DFT results

Formula  Case  Method  Remark  Energy to transfer that N atom into the electrode [eV]
wurtzite-phase AlN (0001) layer between two grounded O-terminated RuO2 (101) contacts  8 cation planes thick, rutile RuO2 strained to fit the film, single domain, polarized from bottom to top, with one N moved from the film's outermost layer into the electrode at the bottom interface, one per 50 Å², neutral cell  LDA on r²SCAN+rVV10 geometries  not checked against measurements; an electrode reconstructed; the vacancy moved or changed its form; the defect may be spread over several sites  -1.43